Calculated properties

HSE06 on r2SCAN geometries run on a-In–Ga–Zn–O with cation ratio In:Ga:Zn = 3:1:1, O atom (bonded to 3 In and 1 Zn; 2.83 Å from the defect) at interstitial H (charge -1; as a hydroxyl; nearest metals In at 2.3 Å, Zn at 2.3 Å, Zn at 2.6 Å, In at 2.7 Å and In at 2.8 Å) (remark: such values missed their lab check; a learned potential made the glass; it may ionize in a larger cell; metals trap two of the electrons, and in HSE06 such forms are almost never as stable as charge +1) finished: NQCC C_Q for ¹⁷O = 2.63 MHz
r²SCAN run on amorphous Ga-Zn oxide (Ga:Zn = 5:1), O atom (bonded to 3 Ga; 3.12 Å from the defect) at an O vacancy (charge 0; the missing O was bonded to 3 Ga and 1 Zn; nearest metals Ga at 1.6 Å, Ga at 1.8 Å, Ga at 2.1 Å, Zn at 2.7 Å and Ga at 3.5 Å) (remark: such values missed their lab check; a learned potential made the glass) finished: NQCC C_Q for ¹⁷O = 5.36 MHz, asymmetry ηQ of the quadrupole coupling tensor = 0.16
HSE06 on r2SCAN geometries run on amorphous In-Zn oxide (In:Zn = 1:1), O atom (bonded to 2 In and 2 Zn at 1.99 to 2.20 Å), defect-free, quenched sample 5 (remark: such values missed their lab check; a learned potential made the glass) finished: NQCC C_Q for ¹⁷O = -3.58 MHz
LAK on r2SCAN geometries run on a-Ga2O3, O atom (bonded to 4 Ga; 3.82 Å from the defect) at interstitial H (charge +1; as a hydroxyl; nearest metals Ga at 2.4 Å, Ga at 2.5 Å, Ga at 2.8 Å, Ga at 3.0 Å and Ga at 3.1 Å) (remark: such values missed their lab check; a learned potential made the glass; includes a lasting rearrangement of the glass) finished: NQCC C_Q for ¹⁷O = -3.49 MHz